| crystal | space group | method | result |
|---|---|---|---|
| Co4PtGa5 | P4/mmm | r²SCAN + spin-orbit coupling | orbital magnetic moment of platinum with spins along c 0.015 μ_B |
| MnCo2ZnC | P4/mmm | r²SCAN + spin-orbit coupling | orbital magnetic moment of manganese with spins along c 0.014 μ_B; orbital magnetic moment of zinc with spins along c -0.003 μ_B; orbital magnetic moment of carbon with spins along c -0.002 μ_B; Mn orbital moment for magnetization along the a axis 0.019 μ_B |
| LiBi$_{2}$MnO$_{6}$ | R3, No. 146 | r²SCAN + spin-orbit coupling | orbital magnetic moment of manganese with spins along c -0.017 μ_B; Mn orbital moment for magnetization along the a axis -0.018 μ_B |
| Zr$_{4}$FeZn | P4/mcc, No. 124 | r²SCAN + spin-orbit coupling | orbital magnetic moment of zirconium with spins along c -0.011 μ_B; orbital magnetic moment of iron with spins along c 0.034 μ_B; Zr orbital moment for magnetization along the a axis -0.011 μ_B; Fe orbital moment for magnetization along the a axis 0.039 μ_B |
| MgCrB$_{4}$ | P6/mmm, No. 191 | r²SCAN + spin-orbit coupling | orbital magnetic moment of chromium with spins along c -0.016 μ_B |
| Mn4Co3Ru | Pmmm | r²SCAN + spin-orbit coupling | Ru orbital moment for magnetization along the a axis 0.075 μ_B; μ$_{orb}$ of Ru (spins ∥ b) 0.070 μ_B |
| HfCrB4 | Cmmm | r²SCAN + spin-orbit coupling | Cr orbital moment for magnetization along the a axis 0.003 μ_B; orbital magnetic moment of chromium with spins along c 0.010 μ_B |
| Cr2S2ICl | Pmm2 | r²SCAN + spin-orbit coupling | I orbital moment for magnetization along the a axis 0.010 μ_B; orbital magnetic moment of iodine with spins along c 0.008 μ_B |